Computed values

crystal & space group & theory & energy of mixing from CsK2Br3 and CsK2I3 in the I4/mmm structure [meV/atom] \\
\hline
Cs$_{2}$K$_{4}$IBr$_{5}$ & Cmmm & r2SCAN+D4 & 21.45 \\